Simulation summary

rev-vdW-DF2//r2SCAN+rVV10 predicts that the reaction H* + H* → H2(g) (recombinative desorption) at two neighbouring rebonded atoms at a step's foot (Si-H and Si-H) on stepped H-covered Si(001)-(2×1) with SB steps of the rebonded type (4.73 nm² cell) (remark: r2SCAN+rVV10 missed its lab check on barriers) has an activation barrier of 2.10 eV, a reverse barrier (from the adsorbed products) of -0.10 eV and an overall barrier (largest rise from any state to a later one, desorption included) of 2.26 eV.

r2SCAN+rVV10 predicts that the reaction Si2H6 → SiH2(SiH3)* + H* (opening one of the surface's Si-O bonds) on dehydrated amorphous SiO$_2$ with 1.4 free OH groups per nm² and strained, exposed Si atoms (1.45 nm² cell) (remark: this method missed its lab check on barriers; a lower, reacted state exists; one patch of a glass that a learned potential made; the slab has a lower form) has an activation barrier (from the adsorbed state) of 0.35 eV.